First-principles data

At the transition-state theory on ωB97M-V//r²SCAN+rVV10 level, the reaction SiHCl* → Si* + HCl(g) (elimination from an adsorbed fragment; the group's Cl leaves with one of its own H atoms) bridging neighbouring atoms of two dimers in one row (Si and Si) on 2×1-reconstructed Si(001), otherwise H-terminated (slab model with a 2.36 nm² lateral cell) (remark: not checked against measurements; the reference surface relaxed to a lower form) shows a decadic logarithm of the kinetic constant for passing over the barrier, k in s⁻¹, at 400 °C of -7.5, a decadic logarithm of the kinetic constant for passing over the barrier, k in s⁻¹, at 600 °C of -2.6, a decadic logarithm of the kinetic constant for passing over the barrier, k in s⁻¹, at 800 °C of 0.5 and a decadic logarithm of the kinetic constant for passing over the barrier, k in s⁻¹, at 1000 °C of 2.6.
According to r²SCAN+rVV10, one N2 molecule in amorphous Si4O5N2 (at one cell's bottleneck, in a ring of 7 Si, 3 N and 4 O atoms, centred 2.18 Å from the nearest atom of the undisturbed glass, closest contact N to O 2.36 Å, at the transition state) (remark: a learned potential made the glass) has a net Bader charge on the molecule of -0.08 e, an intramolecular bond distance of 1.114 Å, a largest shift in position of a host atom of 0.41 Å and a glass-network distortion energy ΔE_dist of 0.82 eV.
At the r²SCAN on PBEsol geometries level, randomly distributed O interstitials in ruthenium [P6_3/mmc] (6.2 defects per 100 lattice sites) shows a rough proportion of the projected density of states (PDOS) at the Fermi energy due to ruthenium of 99 % and a rough proportion of the projected density of states (PDOS) at the Fermi energy due to oxygen of 1 %.
According to HSE06 hybrid DFT, Al on the Ga site complexed with N on the O site in IGZO [P2/m] (Ga and Zn ordered in rows, charge +2, spin 1/2, on the O site with 2 Ga and 2 Zn at a mean 1.99 Å, about Cs symmetry, nucleus: O with 2 Ga at 1.87 to 2.17 Å and 2 Zn at 1.97 to 2.00 Å, 3.29 Å from the atom with the most spin, mean of 2 alike) has a ¹⁷O isotropic hyperfine coupling constant of -3.16 MHz, an axial component of the ¹⁷O hyperfine tensor, (A∥ − A_iso)/2 of -2.33 MHz, a ¹⁷O quadrupolar coupling constant C_Q of -2.57 MHz, an asymmetry parameter of the electric-field-gradient (EFG) tensor of 0.88, a site spin magnetisation (Voronoi-cell integration) of 0.012 electrons and a p-projected spin magnetization within the atom's PAW sphere of 0.011 electrons.
According to PBE0-D3(BJ)//ωB97X-D3(BJ), an intermediate along the protonolysis pathway NbI5(g) + N2H4(g) → Nb(NH2NH)I4(g) + HI(g) (multiplicity = 1, with the newly formed Nb-N bond, the pre-existing H-N bond and no other reacting bond) (remark: not checked against measurements) has a ΔH_298 with respect to the isolated reactants of -78.4 kJ mol⁻¹.
According to HISS + transition-state theory with a kT/h prefactor, V_O defect in the interface region of a-SiO2 on a-InGaZnO4, interface model 2 (2.1 Å into the amorphous InGaZnO4 from interface 2, total charge +1, reaction: H in the O vacancy → the vacancy + H on a nearby anion) (remark: one path at one site in one model; an end point may not be fully relaxed; may include a change elsewhere in the stack; the end differs between HSE06 and r2SCAN; not checked against measurements) has a log10 of the reverse-reaction rate per second with zero-point vibrational energy correction, 125 °C of -7.3 and a log10 of the reverse-reaction rate per second with zero-point vibrational energy correction, 400 °C of 1.2.
At the r²SCAN+rVV10 level, the etch step (*O)2SiF2 + SF4(g) → (*O)SiF3 + *OSF3 (SF4 breaking the Si-O back bond) on α-quartz SiO2(0001) with 9.7 geminal silanols per nm² (1.44 nm² cell) (remark: charges from the smooth valence density) shows a Σq_Bader (gas-derived atoms, products adsorbed) of -0.36 e.
According to optB88-vdW//rev-vdW-DF2, RuF adsorbed on Al-terminated RuAl(100) (remark: the same calculation in rev-vdW-DF2 missed its lab check; some starts fell apart, so it may be short-lived) has an E_f [reference phases: Ru(s), HF(g), H2(g)] of 0.04 eV.
At the rev-vdW-DF2//r²SCAN+rVV10 level, the reaction O-AlMe2* → O-Al(CH2)* + CH4 (hydrogen transfer between ligands; following O-H* + AlMe3 → O-AlMe2* + CH4; the grafted Al is bonded to one O and one OH of the surface) on hydroxylated (0001) surface of α-Al2O3 with a bridging OH density of 15.3 nm⁻² (slab model with a 1.37 nm² lateral cell) (remark: not checked against measurements; a lower path may exist) shows an activation energy E_a of 2.80 eV and a barrier for the back reaction of the adsorbed products of 1.09 eV.
According to PBEsol on r²SCAN+rVV10 geometries, an unsupported 8-cation-layer HfO2 (011) slab cleaved from the monoclinic P21/c phase (with 1 × (2 N in place of 3 O) per side per cell, in-plane cell area 37 Å²) (remark: not checked against measurements) has a surface energy per unit area (mean of both faces, relative to the crystal and free NH3 and H2O at 0 K) of 3.62 J/m², a formation energy relative to bulk monoclinic P21/c and gas-phase NH3 and H2O at 0 K of 1054.1 meV per cation, an energy of the substituted film plus released H2O minus that of the bare film plus consumed NH3, per 3 O replaced by 2 N of 4.631 eV and a magnitude of the vacuum-level step across the film of 0.00 eV.
According to harmonic transition-state theory on r²SCAN+rVV10//rev-vdW-DF2, the reaction cyclo[CH(CH3)CH2CH2CH2CH2]* → cyclo[C(CH3)CH2CH2CH2CH2]* + H* on Ir(111) (remark: the same calculation in rev-vdW-DF2 missed its lab check on barriers) has a log10 k_f(200 °C) in s⁻¹ of 5.5, a log10 k_f(300 °C) in s⁻¹ of 6.7, a log10 k_f(400 °C) in s⁻¹ of 7.5, a log10 of the reverse rate constant in s⁻¹ at 300 °C, per site at unit coverages of 5.8 and a log10 of the probability of reaction per surface impingement from the gas at 300 °C of -1.2.
According to rev-vdW-DF2//r²SCAN+rVV10, the reaction N-H* + Ru(cymene)(chd) → N-Ru(cymene)(chd·H)* (Ru(cymene)(chd) = (1,3-cyclohexadiene)(p-cymene)ruthenium) at a full inhibitor layer of acetylacetone (enol) (bound by Hacac + NH2* → C5H7O2* + NH3; 3.4 per nm²) on a-Si3N4 with 4.3 NH2/nm² and 4.3 NH/nm² (1.16 nm² of surface per supercell) (remark: not checked against measurements; from a constrained structure, not a true saddle; its edge-sharing tetrahedra may be unusually reactive; one patch of a glass that a learned potential made; the slab has a lower form) has a TS energy relative to separated reactants of 5.40 eV, an activation barrier from the adsorbed state of 6.15 eV and a change in transition-state energy on inhibition, inhibited minus uninhibited, most favourable site on each surface of 4.70 eV.
According to r2SCAN meta-GGA, polar orthorhombic (Pca21) HfO2 with Mg on 3.12% of the cation sites and compensating vacancies on 1.56% of the O sites ((111) film at +3% biaxial strain, one quasi-random Hf31MgO63 cell, uniform polarization reversal with oxygen crossing the cation planes, through Pbcm) (remark: the same calculation in r2SCAN+rVV10 missed its lab check; real films switch at far lower fields) has a homogeneous-switching coercive field from the path's steepest slope, forward of 19.2 MV/cm and a theoretical intrinsic coercivity from the steepest slope of the polarization-reversal path, backward of 18.9 MV/cm.
At the ωB97M-V//ωB97X-D3(BJ) level, dissociative electron ionisation of an isolated CH3OO molecule into O2⁺, neutral CH3 and 2 outgoing electrons (parent molecule: methylperoxyl radical) (remark: not checked against measurements) shows an E_th (thermochemical, 0 K) of 13.59 eV.
At the transition-state theory on optB88-vdW//r²SCAN+rVV10 level, MoOCl4 adsorbed on a full inhibitor layer of ethanol (bound by EtOH → C2H5O* + ½ H2; 6.7 per nm²) on clean W(110) surface (lateral cell area 1.48 nm², under 10 Pa of gas) (remark: not checked against measurements; each molecule is taken to wait as the bound ion; the adsorbed precursor is ionized, so this holds only at about one per cell; with estimated vibrations) shows a log10(equilibrium coverage) of the molecularly adsorbed species at 400 °C, as a fraction of sites and with reactions neglected of 0.0.
According to rev-vdW-DF2, CH2NCH2CH2N(ads) on NiAl(110) with Al/Ni termination has a net Bader charge of the adsorbate of -2.54 e, a ΔΦ (after minus before adsorption) at one adsorbate per 0.94 nm² of -0.67 eV and a highest harmonic wavenumber of the adsorbate of 2952 cm^-1.